| compound | symmetry | theory | shear modulus (Hill average) [GPa] | Young's modulus (Hill average) [GPa] | elastic constant C11 [GPa] | elastic constant C12 [GPa] | elastic constant C13 [GPa] | elastic constant C33 [GPa] |
|---|---|---|---|---|---|---|---|---|
| TiNbB | P3m1 | PET-MAD-S 1.6 (machine-learned potential) | 60.48 | 158.8 | 283.5 | 87.64 | 68.07 | 263.4 |
| Mo3Ta2 | R-3m | PET-OMat-S (machine-learned potential) | 88.58 | 235.6 | 344.3 | 168.5 | 183.0 | 316.0 |